Ga substituting for Ge in NaGeSbO5 (space group C2/c) (1 in 6) was studied in r2SCAN, where its lattice constant a equals 6.766 Å, its lattice constant b equals 8.939 Å, its lattice constant c equals 7.290 Å, its mean distance from the doped site to its 4 nearest neighbours equals 1.833 Å and its change in volume per atom equals 0.932 %. BaIrIn4 (space group Pmma) was studied in r2SCAN+SOC (remark: doubtful: it includes the strain energy of another functional's geometry), where its formation energy equals -0.5 eV per atom. a (10-10)-oriented hexagonal MgSc2B6 surface (space group P6/mmm) (film thickness 9.3 Å) was studied in mBEEF, where its work function equals 4.0 eV. Within mBEEF, the neutral point defect Mg_Ni in MgCu4Sn-type MgPrNi4 (24-atom simulation cell) is found to have a net spin moment of the cell of 6.68 μB and a largest spin moment on one atom of 2.028 μB. monoclinic TaRh (space group P2/m) was studied in PBEsol, where its bulk modulus equals 257 GPa. The neutral point defect P_i in trigonal ScNi2P2 (space group P-3m1) (30-atom simulation cell) was studied in r2SCAN, where its largest shift of a host atom equals 1.624 Å. The neutral point defect v_S (next to 2 Fe, 1 Rh and 1 S) in monoclinic FeRhS4 (space group P21/c) (relative to the pure elements, supercell of 24 atoms) was studied in PBEsol, where its formation energy equals 1.9 eV. Within HSEsol, BaSrMg12Zn8 (space group P-6m2) is found to have a volume of 21 Å³ per atom. Within LDA, the neutral point defect v_Ni (11-fold site) in tetragonal TiNi5Si (space group P4/mmm) (relative to the pure elements, supercell of 28 atoms) (remark: doubtful: it includes the strain energy of another functional's geometry) is found to have a formation energy of 2.2 eV. Within PBEsol, the neutral point defect v_Hf (site 2 of 4) in a sheet of Hf4S7Se (36-atom simulation cell) (remark: doubtful: the moment doesn't fit the electron count, so bands are partly filled on this k-mesh) is found to have a calculated widest gap near the Fermi level of 1.137 eV and a calculated gap between filled and empty levels of 0.000 eV. Within HISS+SOC, hexagonal BaSrNi2O6 (space group P-6m2) is found to have a volume of 12 Å³ per atom. Within HSE06, monoclinic Hf3TiC4 (space group C2/m) is found to have a density of states within about 0.4 eV of the Fermi level of 0.102 states/eV per atom. Within HSE06, SrMg5In2 (space group Immm) is found to have a density of states within about 0.2 eV of the Fermi level of 0.339 states/eV per atom. Within PET-OMat-S (machine-learned potential), V substituting for Mn in MnPtSe4 (space group C2/m) (1 in 6) (remark: not the ground state; doubtful: it includes the strain energy of another functional's geometry) is found to have a substitution energy of -0.2 eV. Within PBEsol, the neutral point defect v_P (next to 1 Al and 3 In) in monoclinic In5Al3P3As5 (space group Pm) (32-atom simulation cell) (remark: doubtful) is found to have a net spin moment of the cell of 0.180 μB and a largest spin moment on one atom of 0.017 μB. a (100)-oriented orthorhombic BaSrCdPBi surface (space group Cmc21) (film thickness 9.2 Å) was studied in r2SCAN, where its ionization potential equals 3.5 eV. Within r2SCAN, Sb substituting for Si (site 4 of 4) in Hf2PdNiSi4 (space group Pm) (1 in 16) is found to have a lattice constant a of 6.067 Å, a lattice constant b of 3.074 Å, a lattice constant c of 6.814 Å, a mean distance from the doped site to its 10 nearest neighbours of 2.870 Å and a change in volume per atom of 2.247 %. The point defect As_P in orthorhombic Sr4PSe2 (space group Cmcm) (sublattice concentration 1/6) was studied in PET-OMAD-S (machine-learned potential), where its substitution energy equals -0.3 eV. The point defect Fe_W in tetragonal TiNbWAl5 (space group P4/mmm) (sublattice concentration 1/4) was studied in r2SCAN, where its density of states within about 0.4 eV of the Fermi level equals 0.433 states/eV per atom, its spin polarisation near the Fermi level equals -1.35 %, its net spin moment of the cell equals 3.971 μB and its largest spin moment on one atom equals 3.032 μB. Within r2SCAN+D3(BJ), In substituting for Sn (site 2 of 4) in VSn4S3Se7 (space group P3m1) (1 in 12) (remark: doubtful: it includes the strain energy of another functional's geometry) is found to have a substitution energy of 0.3 eV. The point defect Pt_Ag (11-fold site) in hexagonal Au2Ag7 (space group P-62m) (sublattice concentration 1/21) was studied in r2SCAN+SOC, where its density of states within about 0.4 eV of the Fermi level equals 0.281 states/eV per atom. orthorhombic BaO3 (space group Aea2) was studied in r2SCAN, where its formation energy equals -1.5 eV per atom. Within OFR2, tetragonal Yb2Pd5Pt (space group I4/mmm) is found to have a volume of 16 Å³ per atom. Within r2SCAN, a (010)-oriented triclinic LaSeO3F surface (space group P-1) (film thickness 13.4 Å) is found to have an electron affinity of 1.2 eV. a (010)-oriented monoclinic CuGe2As3 surface (space group Cc) (film thickness 11.9 Å) was studied in r2SCAN, where its work function equals 4.7 eV. Within r2SCAN+SOC, NbCu2Zn3 (space group P4/mmm) is found to have a density of states within about 0.4 eV of the Fermi level of 0.347 states/eV per atom. Within PBEsol, Hf3Zr2Ti2N7 (space group C2/m) is found to have a lattice constant a of 9.938 Å, a lattice constant b of 4.455 Å, a lattice constant c of 7.025 Å and a β of the conventional cell of 98.17 °. Within r2SCAN+SOC, the (100) surface of Ba2HgSb2 (space group Cmc21) (4.9 Å film) (remark: doubtful: it includes the strain energy of another functional's geometry) is found to have a surface energy of 0.5 J/m². Within r2SCAN+SOC, the neutral point defect v_Sc (site 3 of 3) in trigonal Sc3HfSn2C2 (space group P3m1) (relative to the pure elements, supercell of 32 atoms) (remark: doubtful: it includes the strain energy of another functional's geometry) is found to have a formation energy of 5.1 eV. Se substituting for N in Mg3AuN (space group Pm-3m) (1 in 8) was studied in HSE06, where its density of states within about 0.4 eV of the Fermi level equals 0.272 states/eV per atom. orthorhombic Zr2CoPt (space group Pmc21) was studied in r2SCAN, where its volume equals 18 Å³ per atom. Within r2SCAN, monoclinic Ta2Nb2Se3S3 (space group Pm) is found to have a mean distance from Nb to its 6 nearest neighbours of 2.612 Å and a mean distance from Ta to its 6 nearest neighbours of 2.593 Å.